Simulation summary

HSE06 at r2SCAN's lattice gives a Si substitutional on Al (Si_Al) in zincblende AlAs (+1 charge state, T_d symmetry) a mean distance from Si to 4 As neighbours (for the defect's Si, 64-site cell, one k-point) of 2.394 Å.